{"formula": "Ca₂TiO₄", "sg": "P4₁22, #91", "case": "uniaxially strained by +1.5% along [001]", "xc": "DFT-PBEsol", "average electron effective mass [mₑ]": 1.33}
{"formula": "Zn5In2S8", "sg": "I-4m2", "case": "+1.6% uniaxial strain along [110]", "xc": "DFT-PBEsol", "average electron effective mass [mₑ]": 0.17}
{"formula": "BeCd3S4", "sg": "I-42m", "xc": "DFT-PBEsol", "average electron effective mass [mₑ]": 0.17}
{"formula": "SnO (tin(II) oxide)", "sg": "Pmn2₁, #31", "case": "shear strain of +4.5% between the [100] and [001] directions", "xc": "HSE06+D3(BJ)", "average electron effective mass [mₑ]": 0.34}
{"formula": "PbSnS2", "sg": "Amm2", "case": "+2% biaxial strain in the (001) plane, other dimensions held", "xc": "TASK", "remark": "doubtful: the k-points may have missed a band edge, or a crossing of bands", "average electron effective mass [mₑ]": 0.24}
{"formula": "LuBiC₃N₆", "sg": "R3, #146", "case": "(0001)-plane biaxial strain: +1%", "xc": "LAK", "average electron effective mass [mₑ]": 1.18}
{"formula": "Ca₂TeF₂", "sg": "P-3m1, #164", "case": "(11-20)-plane biaxial strain: -1.5%", "xc": "DFT-r2SCAN", "average electron effective mass [mₑ]": 0.56}
{"formula": "CaLa₂O₄", "sg": "Fd-3m, #227", "xc": "DFT-PBEsol", "average electron effective mass [mₑ]": 0.89}
{"formula": "Sr2Ta2O7", "sg": "Cmc21", "case": "+1.5% uniaxial strain along [010]", "xc": "DFT-r2SCAN", "average electron effective mass [mₑ]": 0.73}
{"formula": "C₂N₂Se", "sg": "Cmce, #64", "xc": "r2SCAN+D4", "average electron effective mass [mₑ]": 1.29}
{"formula": "SrPbSn2O6", "sg": "P42/mcm", "xc": "LMBJ", "average electron effective mass [mₑ]": 0.46}
{"formula": "4H-GeC", "sg": "P63mc", "xc": "r2SCAN+D3(BJ)-ATM", "average electron effective mass [mₑ]": 0.36}